compound	space group	system	theory	remark	result	expt.
cesium silver oxide Cs3AgO	Pm-3m, #221	-	r²SCAN	-	cell volume per atom 40 Å3/atom	-
NbSe2Br2	C2/m, #12	-	HSE06+D3	-	net magnetization 0.0 μ_B/atom	-
α-BiB3O6	C2	-	HSE	-	net magnetization 0.0 μ_B/atom	-
IBrCl	P-1, #2	-	rev-vdW-DF2	-	cell volume per atom 34 Å3/atom	-
Cs3LaI4Br2	P-4	-	r2SCAN+rVV10	-	decomposition energy ΔE_d (compound minus competing phases) 11 meV/atom	-
rubidium copper phosphide Rb3Cu3P2	R-3m, #166	-	r2SCAN+rVV10	-	enthalpy of formation -0.4 eV/atom	-
nickel indium lead sulfide Ni3InPbS2	R-3m, #166	-	GGA-PBEsol	-	density 8.09 g/cm^3; DOS(E_F) 0.88 per eV per atom	-
sodium lanthanum ruthenium hydride NaLaRuH6	F-43m, #216	-	r²SCAN	-	net magnetization 0.0 μ_B/atom	-
Li2InSn	F-43m	-	r²SCAN	-	density 4.71 g/cm^3; decomposition energy ΔE_d (compound minus competing phases) 153 meV/atom; cohesion energy 2.42 eV/atom; DOS(E_F) 0.62 per eV per atom	-
Ca2NBr	R-3m, #166	-	r2SCAN+rVV10	-	density 3.60 g/cm^3; decomposition energy ΔE_d (compound minus competing phases) -136 meV/atom; cohesion energy 4.36 eV/atom	-
scandium zinc hydride ScZnH	P4/mmm, #123	-	r²SCAN	-	density 4.91 g/cm^3; decomposition energy ΔE_d (compound minus competing phases) 255 meV/atom; cohesion energy 2.93 eV/atom; DOS(E_F) 0.24 per eV per atom	-
barium hafnium oxide Ba3Hf2O7	I4/mmm, #139	-	r2SCAN with independent particles and HSE06's gap, where absorption reaches 1 per μm	by direct transitions alone, 0.16 eV above the indirect gap	threshold energy hν for an absorption coefficient of 1 per micron 5.34 eV	-
YPt3H3	P63/mmc	-	r²SCAN	-	density 13.17 g/cm^3; decomposition energy ΔE_d (compound minus competing phases) 112 meV/atom; cohesion energy 4.53 eV/atom; DOS(E_F) 0.125 per eV per atom	-
hexagonal AgNiO2	P63/mmc, #194	-	r²SCAN	-	density 7.29 g/cm^3; decomposition energy ΔE_d (compound minus competing phases) -62 meV/atom; cohesion energy 4.11 eV/atom; DOS(E_F) 0.38 per eV per atom	-
intermetallic SrSn3	I4mm, #107	-	r²SCAN	-	net magnetization 0.0 μ_B/atom	-
HgTiO3	C2/m	-	r²SCAN	-	density 7.11 g/cm^3; decomposition energy ΔE_d (compound minus competing phases) 19 meV/atom; cohesion energy 4.87 eV/atom	-
SnTe2	P3m1	-	r²SCAN	-	cell volume per atom 33 Å3/atom	-
Mg2NiH4	C2/c	-	HSE	-	theoretical minimum vertical gap between the valence and conduction bands 2.62 eV	band gap = 1.68 eV (low-temperature monoclinic, powder, resistivity and reflection)
Sc3SnN	Pm-3m	-	phonons alone in r2SCAN, at 300 K	-	electron mean free path λ at 300 K (r2SCAN) 4.5 nm	-
Na2TiGeO5	P4/nmm	-	r²SCAN	-	enthalpy of formation -2.4 eV/atom	-
intermetallic PtCuAl2	Fm-3m, #225	-	r²SCAN	-	enthalpy of formation -0.7 eV/atom	-
CaPbSb2Br4	P3m1, #156	start: r²SCAN	GW (G0W0@r2SCAN)	-	theoretical bandgap 1.9 eV	-
tin sulfide SnS2	I41/amd, #141	-	r2SCAN, of the electrons alone, at long wavelengths	-	linear birefringence 0.202; refractive index n 2.890	SnS2 (CdI2 type, P-3m1): size of the birefringence = 0.69 (single crystal, at 690 nm), refractive index = 2.72 (single crystal, at 2100 nm, in the basal plane, 300 K, reflectivity)
scandium palladium phosphide ScPdP	F-43m, #216	-	r2SCAN+rVV10	-	lowest optical phonon frequency 223 cm-1; wavenumber of the highest vibrational mode at the Brillouin zone center with TO–LO splitting 284 cm-1	-